Computed values

With HSEsol+SOC, we obtain for ordered KSrAs0.5P0.5 [P-4m2] (at the lattice parameters of K2Ba2AsP) a calculated lowest direct band-gap energy E_dir of 1.422 eV. With hybrid DFT (HSE06), we obtain for wurtzite InSb ((0001) plane strained biaxially by -3%) a calculated lowest direct band-gap energy E_dir of 0.401 eV, a strain energy of 20.68 meV/atom and a ⟨σ_∥⟩ (tension positive) of -3.197 GPa. When unstrained InSb (cubic, F-43m) is measured, the band gap is 0.18 eV (300 K). With TASK, we obtain for NaTe [R3m] a calculated lowest direct band-gap energy E_dir of 1.033 eV. Calculations on Al3PO7 [R3m] with hybrid DFT (HSE06) yield a calculated lowest direct band-gap energy E_dir of 7.486 eV. With evGW0@r²SCAN, we obtain for cubic Th3P4-type Ti3N4 a calculated lowest direct band-gap energy E_dir of 0.889 eV. Calculations on KNa2ZnH5 [Immm] ((001) plane strained biaxially by -1%) with hybrid DFT (HSE06) yield a calculated lowest direct band-gap energy E_dir of 2.942 eV. Calculations on In3GaP3Sb [R3m] with PBE0 yield a calculated lowest direct band-gap energy E_dir of 1.371 eV. With HLE17, we obtain for GaGeSbSe4 [R3m] (on the lattice of ScGeSbSe4) (remark: doubtful: the gap is so narrow that the bands may be crossed or inverted) a calculated lowest direct band-gap energy E_dir of 0.114 eV.